DFT results

Task: estimate the r2SCAN+rVV10 result for a parallel bilayer of H-WTe2 on HfS2 with its upper layer shifted 7/12 of the cell's long diagonal from AbC CaC stacking (sites lettered from the bottom, anions in capitals, strained to a common lattice, AbC AbA is at 1/3) (remark: not checked against measurements; rough, as the gap is nearly or fully closed).
Answer: energy relative to AbC AbA stacking 12.46 meV per unit cell, interlayer distance between facing atomic planes 3.394 Å and electrostatic potential of the top vacuum region relative to the bottom one 273.2 mV